First-principles data

| Crystal | Case | Theory | Remark | Result |
|---|---|---|---|---|
| Si(100)-(2×1) with two H per dimer, one on each dimer atom | reaction Si-H* + Mo(NtBu)2(NMe2)2 → Si-Mo(NtBu)2(NMe2)* + HNMe2 (Mo(NtBu)2(NMe2)2 = bis(tert-butylimido)bis(dimethylamido)molybdenum), 2.36 nm² cell, gas at 10 Pa | transition-state theory on ωB97M-V//r²SCAN+rVV10 | r2SCAN+rVV10 missed its lab check on sticking probabilities; a higher saddle may lie on the way | log10 of the site-normalized net reaction rate in s⁻¹ at 150 °C, with competing channels neglected -3.0; log10 of the site-normalized net reaction rate in s⁻¹ at 250 °C, with competing channels neglected -2.9; log10 of the site-normalized net reaction rate in s⁻¹ at 350 °C, with competing channels neglected -2.8; log10 of the site-normalized net reaction rate in s⁻¹ at 450 °C, with competing channels neglected -2.7 |
| clean W(110) surface | reaction [C4H7O]* + Mo(cht)(CO)3 → [C4H7O]Mo(cht)(CO)2* + CO (Mo(cht)(CO)3 = tricarbonyl(cycloheptatriene)molybdenum) at a full inhibitor layer of butanal (bound by butanal → C4H7O* + ½ H2; 4.0 per nm²), 1.48 nm² cell, gas at 10 Pa | transition-state theory on optB88-vdW//r²SCAN+rVV10 | not checked against measurements; a spectator ligand has slipped on or left its metal; an unconfirmed saddle; the separated products may be too high; the top may be a constrained point on the way into the layer; with estimated vibrations | log10 of the site-normalized net reaction rate in s⁻¹ at 150 °C, with competing channels neglected -24.4; log10 of the site-normalized net reaction rate in s⁻¹ at 250 °C, with competing channels neglected -20.7; log10 of the site-normalized net reaction rate in s⁻¹ at 350 °C, with competing channels neglected -18.1 |
| clean Cu(111) surface | reaction [CH3O3S]* + Ru(tmm)(CO)3 → [CH3O3S]Ru(tmm)(CO)2* + CO (Ru(tmm)(CO)3 = tricarbonyl(trimethylenemethane)ruthenium) at a full inhibitor layer of methanesulfonic acid (bound by MeSO3H → CH3SO3* + ½ H2; 5.4 per nm²), 1.48 nm² cell, gas at 10 Pa | transition-state theory on optB88-vdW//r²SCAN+rVV10 | not checked against measurements; an unconfirmed saddle; the reference layer relaxed to a lower form; with estimated vibrations | log10 of the site-normalized net reaction rate in s⁻¹ at 150 °C, with competing channels neglected -16.3; log10 of the site-normalized net reaction rate in s⁻¹ at 250 °C, with competing channels neglected -13.4; log10 of the site-normalized net reaction rate in s⁻¹ at 350 °C, with competing channels neglected -11.4 |
| bare TiN(100) | reaction 2 CH3SO3* → C2H6SO3* + SO3* at a full inhibitor layer of methanesulfonic acid (bound by MeSO3H → CH3SO3* + ½ H2; 5.6 per nm²), 1.78 nm² cell | transition-state theory on r²SCAN+rVV10 | this method missed its lab check on layers' densities and losses; faster ways of decomposing weren't searched; other bonds change too; the product can fall back, so it assumes a further step that takes 1 s; the products may lie far above their lowest places; with estimated vibrations | log10 of the site-normalized net reaction rate in s⁻¹ at 150 °C, with competing channels neglected -26.7; log10 of the site-normalized net reaction rate in s⁻¹ at 250 °C, with competing channels neglected -21.5; log10 of the site-normalized net reaction rate in s⁻¹ at 350 °C, with competing channels neglected -18.0; log10 of the site-normalized net reaction rate in s⁻¹ at 450 °C, with competing channels neglected -15.5 |
| clean Mo(110) surface | reaction Mo(CO)6 → Mo(CO)5* + CO* at a full inhibitor layer of iodoethane (bound by EtI → C2H5* + I*; 2.6 per nm²), less one molecule per cell,, 1.54 nm² cell, gas at 10 Pa | transition-state theory on optB88-vdW//r²SCAN+rVV10 | not checked against measurements; from a constrained structure, not a true saddle; other bonds change too; the inhibitors move aside, over an unknown barrier; the rate leaves out the wait in a deeper state, so may be far too fast; the top is only an upper limit; the top may be a constrained point on the way into the layer; with estimated vibrations | log10 of the site-normalized net reaction rate in s⁻¹ at 150 °C, with competing channels neglected 4.2; log10 of the site-normalized net reaction rate in s⁻¹ at 250 °C, with competing channels neglected 4.2; log10 of the site-normalized net reaction rate in s⁻¹ at 350 °C, with competing channels neglected 4.1 |
| amorphous WO3 surface bearing 4.1 OH groups per square nanometer, a model of the native oxide on W metal | reaction C4H10O3P* + H2 → BuPO3H2 + H* at a full inhibitor layer of butylphosphonic acid (bound by BuPO3H2 + OH* → PC4H10O3* + H2O; 1.4 per nm²), 1.46 nm² cell, gas at 10 Pa | transition-state theory on optB88-vdW//r²SCAN+rVV10 | r2SCAN+rVV10 missed its lab check on layers' densities and losses; a lower path may exist; one patch of a glass that a learned potential made; other bonds change too | log10 of the site-normalized net reaction rate in s⁻¹ at 150 °C, with competing channels neglected -23.9; log10 of the site-normalized net reaction rate in s⁻¹ at 250 °C, with competing channels neglected -18.9; log10 of the site-normalized net reaction rate in s⁻¹ at 350 °C, with competing channels neglected -15.5; log10 of the site-normalized net reaction rate in s⁻¹ at 450 °C, with competing channels neglected -13.0 |
| amorphous HfO2 with 6.7 OH per nm² | reaction Hf(NMe2)4 → HfC8H24N4(H)* (in which the surface's O-H bond parts, with what it took from the surface in brackets; Hf(NMe2)4 = tetrakis(dimethylamido)hafnium) at a full inhibitor layer of (3-aminopropyl)triethoxysilane (bound by APTES + H* → SiC7H18NO2* + C2H6O; 1.7 per nm²), less one molecule per cell,, 1.19 nm² cell, gas at 10 Pa | transition-state theory on ωB97M-V//r²SCAN+rVV10 | not checked against measurements; from a constrained structure, not a true saddle; one patch of a glass that a learned potential made; the product can fall back, so it assumes a further step that takes 1 s; the reference layer relaxed to a lower form; with estimated vibrations | log10 of the site-normalized net reaction rate in s⁻¹ at 150 °C, with competing channels neglected 4.1; log10 of the site-normalized net reaction rate in s⁻¹ at 250 °C, with competing channels neglected 1.1; log10 of the site-normalized net reaction rate in s⁻¹ at 350 °C, with competing channels neglected -2.4 |
| methyl-functionalized amorphous SiO2 (model of SiOCH) with 2.8 Si-CH3/nm² and 1.4 OH/nm² | reaction O-H* + CCTBA → O-Co2(CO)6(C6H10·H)* (CCTBA = dicobalt hexacarbonyl tert-butylacetylene), 1.45 nm² cell, gas at 10 Pa | transition-state theory on r²SCAN+rVV10 | this method missed its lab check on sticking probabilities; a lower path may exist; one patch of a glass that a learned potential made; the product can fall back, so it assumes a further step that takes 1 s; the slab may have a lower form; with estimated vibrations | log10 of the site-normalized net reaction rate in s⁻¹ at 150 °C, with competing channels neglected -20.1; log10 of the site-normalized net reaction rate in s⁻¹ at 250 °C, with competing channels neglected -19.2; log10 of the site-normalized net reaction rate in s⁻¹ at 350 °C, with competing channels neglected -18.7; log10 of the site-normalized net reaction rate in s⁻¹ at 450 °C, with competing channels neglected -18.4 |
| hydroxylated wurtzite ZnO(0001), with 5.6 bridging OH per nm² | reaction O-H* + Ru(EtCp)2 → O-Ru(EtCp)* + EtCpH (Ru(EtCp)2 = bis(ethylcyclopentadienyl)ruthenium) at a full inhibitor layer of (dimethylamino)trimethylsilane (bound by SiMe3(NMe2) + H* → SiC3H9* + C2H7N; 2.8 per nm²), less one molecule per cell,, 1.44 nm² cell, gas at 10 Pa | transition-state theory on r²SCAN+rVV10 | not checked against measurements; an unconfirmed saddle; the polar slab has an unscreened field; the separated products may be too high; with estimated vibrations | log10 of the site-normalized net reaction rate in s⁻¹ at 150 °C, with competing channels neglected -17.4; log10 of the site-normalized net reaction rate in s⁻¹ at 250 °C, with competing channels neglected -14.4; log10 of the site-normalized net reaction rate in s⁻¹ at 350 °C, with competing channels neglected -12.3 |
| clean Ru(0001) surface | reaction [C4H10O3Si]H* + Hf(NMe2)4 → [C4H10O3Si]Hf(NMe2)3* + HNMe2 (Hf(NMe2)4 = tetrakis(dimethylamido)hafnium) at a full inhibitor layer of butyltrihydroxysilane (bound by Si(nBu)(OH)3 → SiC4H11O3* + ½ H2; 5.1 per nm²), less one molecule per cell,, 1.57 nm² cell, gas at 10 Pa | transition-state theory on rev-vdW-DF2//r²SCAN+rVV10 | not checked against measurements; a product has no bond to the surface, and might desorb; the reference layer relaxed to a lower form; with estimated vibrations | log10 of the site-normalized net reaction rate in s⁻¹ at 150 °C, with competing channels neglected -11.7; log10 of the site-normalized net reaction rate in s⁻¹ at 250 °C, with competing channels neglected -10.7; log10 of the site-normalized net reaction rate in s⁻¹ at 350 °C, with competing channels neglected -10.1 |
| clean Pt(111) surface | reaction C2H3O2* + H2O → AcOH + OH* at a full inhibitor layer of acetic acid (bound by AcOH → C2H3O2* + ½ H2; 7.2 per nm²), 1.67 nm² cell, gas at 10 Pa | transition-state theory on optB88-vdW//r²SCAN+rVV10 | r2SCAN+rVV10 missed its lab check on layers' densities and losses; a higher saddle may lie on the way; includes a rearrangement of the surface | log10 of the site-normalized net reaction rate in s⁻¹ at 150 °C, with competing channels neglected -3.4; log10 of the site-normalized net reaction rate in s⁻¹ at 250 °C, with competing channels neglected -1.7; log10 of the site-normalized net reaction rate in s⁻¹ at 350 °C, with competing channels neglected -1.0; log10 of the site-normalized net reaction rate in s⁻¹ at 450 °C, with competing channels neglected -0.7 |
| non-crystalline RuO2 skin on Ru(0001) carrying 3.8 OH groups per nm² (native oxide of ruthenium, modelled) | reaction Ru(EtCp)2 → C14H17Ru* + H* (by C-H scission; Ru(EtCp)2 = bis(ethylcyclopentadienyl)ruthenium) at a full inhibitor layer of (dimethylamino)trimethylsilane (bound by SiMe3(NMe2) + H* → SiC3H9* + C2H7N; 2.5 per nm²), 1.57 nm² cell, gas at 10 Pa | transition-state theory on optB88-vdW//r²SCAN+rVV10 | not checked against measurements; a product has no bond to the surface, and might desorb; from a constrained structure, not a true saddle; its electronic state is in doubt; one patch of a glass that a learned potential made; the product can fall back, so it assumes a further step that takes 1 s; with estimated vibrations | log10 of the site-normalized net reaction rate in s⁻¹ at 150 °C, with competing channels neglected -30.7; log10 of the site-normalized net reaction rate in s⁻¹ at 250 °C, with competing channels neglected -27.6; log10 of the site-normalized net reaction rate in s⁻¹ at 350 °C, with competing channels neglected -25.5 |